Computed values

With HSE06, we obtain for I-42d CuInSe2(110) on P-4m2 AlGaAs2(112) [zincblende (110)], fit 2 (remark: not checked against measurements) a valence band lineup (CuInSe2 measured from AlGaAs2) of 0.00 eV and a conduction band lineup (CuInSe2 measured from AlGaAs2) of -1.03 eV. Calculations on the β-Al1.5Ga0.5O3/β-Al0.5Ga1.5O3 interface, coherently strained to (010)-oriented β-Al1.5Ga0.5O3 with a dielectric-dependent hybrid+SOC yield a conduction band lineup (β-Al0.5Ga1.5O3 measured from β-Al1.5Ga0.5O3) of -1.085 eV, a calculated bandgap of β-Al1.5Ga0.5O3 of 7.064 eV and a calculated bandgap of β-Al0.5Ga1.5O3 of 5.739 eV. Calculations on Al substituting for Si at the NiSi(001)/Si(001) interface (incorporated dose: 1.12x10^14 at/cm2) with r²SCAN (remark: an idealized interface; this method failed its lab check) yield an n-type Schottky barrier ΦBn of 0.66 eV and a Schottky barrier height to p-type material, φBp of 0.12 eV. With r2SCAN with HSE06 band edges, we obtain for Ru on BeTe(001) (remark: this method failed a lab check: a barrier's change between two contacts on one III–V crystal; this method failed a lab check: a barrier's change between two nitrides or other such compounds on Si or Ge) a φBn of 2.04 eV and a φBp of 0.37 eV. With r²SCAN, we obtain for TiAl3 on Ga2AsP(001) an interface energy E_int of 0.69 J/m^2. With r2SCAN+rVV10, we obtain for BP(110)/Sr2B2O5(001) a work of separation of 0.86 J/m^2, a minimum interfacial distance of 1.49 Å and an interfacial dipole energy of 2.11 eV. With r²SCAN, we obtain for Ti3AlC2 on AlGaSb2(001) an interface energy E_int of 0.89 J/m^2. Calculations on Ti3SiC2 in contact with GaSb(001) with r2SCAN with HSE06 band edges (remark: this method failed a lab check: a barrier's change between two contacts on one III–V crystal; this method failed a lab check: a barrier's change between two nitrides or other such compounds on Si or Ge) yield a φBn of 0.31 eV and a φBp of 0.22 eV. With r2SCAN+rVV10, we obtain for ScSe(100)/TiAl(001) a work of separation of 2.80 J/m^2, a minimum interfacial distance of 2.79 Å and a work function of ScSe minus that of TiAl of -1.78 eV. Calculations on trigonal Si3N4(10-10)/ScAuSn(110) with r2SCAN+rVV10 yield a work of separation of 1.96 J/m^2, a minimum interfacial distance of 2.00 Å and an interfacial dipole energy of -0.03 eV. With r2SCAN+rVV10, we obtain for TaSb2(20-1)/rhombohedral LaAlO3(10-14) a minimum interfacial distance of 2.08 Å and an interfacial dipole energy of 0.96 eV. With r2SCAN+rVV10, we obtain for Cu3Au(111) bonded to CaTiO3(100) (orthorhombic perovskite type) (remark: this method failed a lab check: a work of adhesion's change between two substrates) a work of separation of 0.87 J/m^2, a work of adhesion (limited to the metal's work of cohesion) of 0.87 J/m^2 and a wetting angle of 118 degrees. With r2SCAN with hybrid band edges, we obtain for the 4H-SiC–a-Er0.6Al0.4O1.5 interface (remark: a learned potential made the glass; 4f levels left out) a valence band offset (hole barrier) of 2.651 eV. With HSE06+SOC, we obtain for In0.6875Ga0.3125As0.125P0.875/AlAs0.5P0.5 on Al0.5625Ga0.4375As(001) a conduction band lineup (AlAs0.5P0.5 measured from In0.6875Ga0.3125As0.125P0.875) of 0.002 eV, a valence band lineup (In0.6875Ga0.3125As0.125P0.875 measured from AlAs0.5P0.5) of 0.403 eV, a calculated bandgap of In0.6875Ga0.3125As0.125P0.875 of 1.504 eV and a calculated bandgap of AlAs0.5P0.5 of 1.909 eV. With r2SCAN+rVV10 with HSE06 band edges, we obtain for the arsenene monolayer/W(110) interface (remark: the sheet didn't stay whole; this method failed a lab check: a barrier's change between two contacts, against spectra) a φBn of 1.096 eV and a φBp of 1.009 eV. Calculations on Pm-3m ScPd3(111) on R-3m Al4C3(0001) with r2SCAN+rVV10 with HSE06 band edges (remark: this method failed a lab check: a barrier's change between two metals on one substrate) yield a φBn of 0.78 eV and a φBp of 1.36 eV.